Li-Pt compound LiPt (space group P-6m2) by r²SCAN (remark: not checked against measurements) => aa component of the squared intraband plasma frequency, (ħω_p,aa)² 68.2 eV², squared Drude plasma frequency (ħω_p)² along c 11.8 eV²
pair of neutral Na and Cl atoms in vacuum, lowest unrestricted SCF solution located by scalar-relativistic r2SCAN => number of unpaired electrons (n_α − n_β) at r = 0.35 Å 4, number of unpaired electrons (n_α − n_β) at r = 0.4 Å 4, number of unpaired electrons (n_α − n_β) at r = 0.45 Å 2, number of unpaired electrons (n_α − n_β) at r = 0.5 Å 0.00, number of unpaired electrons (n_α − n_β) at r = 0.6 Å 0.00, number of unpaired electrons (n_α − n_β) at r = 0.7 Å 0.00
first TS of the aqueous Si(OSiH3)(OH)2-OSiH3 + HF reaction (Si-O bond breaking, cluster model of SiO2), 6 further explicit waters, etchant at 1 mol/L, associative path; at this point: Si-F forms by ωB97M-V/SMD//B3LYP-D4 => WBI of the Si–O bond to the leaving group 0.72, IAO charge on the central Si atom 1.91 e, IAO charge on the leaving O -1.01 e, WBI of the forming Si–F bond 0.17
amorphous In-Ga-Zn-O (In:Ga:Zn = 1:2:1), O atom (bonded to 1 In and 2 Ga; 3.67 Å from the defect) at an O vacancy (charge +2; the missing O was bonded to 1 Ga and 3 Zn; nearest metals Zn at 2.2 Å, Zn at 2.4 Å, Ga at 2.7 Å, Zn at 2.9 Å and In at 3.5 Å) by r²SCAN (remark: not checked against measurements; a learned potential made the glass; without the cell's charged background, about 0.2 eV higher per unit of positive charge; with the core hole its sign may differ) => ΔE_B(O 1s, initial state) with respect to the pristine-film O average -0.94 eV, ΔE_B(O 1s, initial state) with respect to the same site in the defect-free cell -0.10 eV
single Ru atom adsorbed at a close-packed step of Mo(110) by r2SCAN+rVV10 (remark: this method missed its lab check on barriers; the slab's magnetism may be an artefact) => activation energy for adatom hopping on the upper terrace 0.791 eV, step-edge diffusion barrier (hopping along the step's foot) 0.620 eV, energy barrier for an adatom at the upper step edge to hop down to the lower terrace 1.337 eV, Ehrlich–Schwoebel barrier for hopping (step-descent saddle energy minus terrace saddle energy) 0.937 eV, interlayer diffusion barrier by the exchange (push-out) mechanism, from the upper step edge 0.985 eV, Ehrlich–Schwoebel barrier for exchange (step-descent saddle energy minus terrace saddle energy) 0.585 eV
gas-phase reaction Ru(EtCp)2 + H2O → Ru(EtCp)(OH) + EtCpH by CCSD(T)//PBE0-D3(BJ) (remark: not checked against measurements; the saddle lies below the separated products; the barrier from the reactants' complex may be much higher) => single-step enthalpy of the transition state relative to separated reactants at 298 K 212.2 kJ/mol
monoclinic hafnium oxide (space group P2_1/c), Be_Hf, net spin moment: 0 μB for charge 0, 1 μB for charge -1, metastable defect configuration for charge 0 by HISS (remark: it has rearranged away from the named sites; the same atoms are lower as another defect; a lower electronic state was found; one charge is never the lowest (negative U); the host also self-traps holes; from an extrapolated curve; such barriers missed their lab check, and real ones can be far lower) => nonradiative hole capture barrier in the Marcus approximation, charge state -1 before capture 0.33 eV
hydroxylated α-cristobalite SiO2(101) (single silanols, 4.9 OH/nm²), band of the Si-O stretch of OH bonded to Si (mixed with the bend of OH bonded to Si; motion of the slab's own bonds; 3 modes per cell) at the reacting site before the step Hf-O-H* + ZrCl4 → Hf-O-ZrCl3* + HCl (earlier: HfCl4 binds at O-H and loses Cl as HCl, then H2O replaces the grafted group's Cl with OH, releasing HCl (three times)), 1.6 nm² per periodic cell by r2SCAN+rVV10 (remark: not checked against measurements) => I_IR per cell (E ⊥ surface) 310 km/mol
hydroxylated m-ZrO2(-111) surface (4.5 bridging OH/nm²), butanethiol adsorbed, 1.33 nm² surface unit cell, gas-phase pressure of 10 Pa by transition-state theory on optB88-vdW//r2SCAN+rVV10 (remark: not checked against measurements; includes a rearrangement of the surface) => log10 of the equilibrium fractional coverage by the intact molecule at 250 °C, ignoring reactions -2.9
Ru(cyclo[C(CH2CH2)CHCHCHCH])(EtCp) adsorbed on Ru(10-11) by rev-vdW-DF2 (remark: some starts fell apart, so it may be short-lived) => total net Bader charge summed over the adsorbate atoms -0.57 e, work function shift on adsorption at 1 adsorbate per 1.59 nm² -1.19 eV, highest harmonic wavenumber of the adsorbate 3146 cm-1
amorphous In-Zn-O with In:Zn = 1:1, Zn atom (bonded to 5 O; 2.83 Å from the defect) at interstitial H (charge -1; as H on metal; nearest metals Zn at 1.7 Å, In at 1.8 Å, Zn at 2.7 Å, Zn at 2.8 Å and Zn at 2.8 Å) by LAK on r2SCAN geometries (remark: such values missed their lab check; a learned potential made the glass; usually not the lowest form at this charge) => ⁶⁷Zn NQCC (C_Q) 10.7 MHz
pair of neutral Sc and W atoms in vacuum, lowest electronic state found, relative to the separated-atom limit by scalar-relativistic CCSD(T) (remark: not checked against measurements; lacks spin-orbit coupling, which matters here) => interatomic potential energy U(r) at r = 1.6 Å 4.956 eV
Ge dangling bond (back-bonds to two Ge and one Si) near the interface of SiO2 on strain-relaxed Si0.25Ge0.75(001), 0.5 Å into the Si0.25Ge0.75 from interface 2, total charge 0, reaction: Ge• + H2 → Ge-H + H by RPBE (remark: one path at one site in one model; the released atom ends up bonded, not free; the same calculation in HSE06 missed its lab check) => energy of the reaction-path starting point relative to the neutral dangling bond and H2 at infinite separation 0.10 eV, E(separated products) − E(separated reactants) 1.61 eV
the reaction Ir(cyclo[CH2CHCHCHCHCH])(MeCp)* → Ir(MeCp)* + cyclo[CH2CHCHCHCHCH]* on Ir(211) by harmonic transition-state theory on rev-vdW-DF2 (remark: this method missed its lab check on barriers; a pose with a barely broken bond is lower; an earlier saddle may be higher) => lg(k_fwd/s⁻¹) at 200 °C 12.9, lg(k_fwd/s⁻¹) at 300 °C 12.9, lg(k_fwd/s⁻¹) at 400 °C 12.8
gas-phase reaction SbCl2(OMe) → SbCl2 + OMe by CCSD(T)//PBE0-D3(BJ) (remark: not checked against measurements) => bond dissociation enthalpy (BDE) at 298 K 309.1 kJ/mol
the aqueous equilibrium [Co(C3H4N2)(H2O)5]³⁺ ⇌ [Co(C3H3N2)(H2O)5]²⁺ + H⁺, ligand, in any protonation state: imidazole by ωB97M-V/C-PCM//B3LYP-D4 with no outer waters and a literature proton hydration energy (remark: the same calculation in ωB97M-V/SMD missed its lab check; a ligand is largely a radical, so the oxidation state is only formal; a species may have a lower form) => acid dissociation constant (pKa) at 25 °C -10.1